Calculated properties

- Sc2Pt (space group P-62m): DFT-r2SCAN net spin moment 0.00 μ_B/atom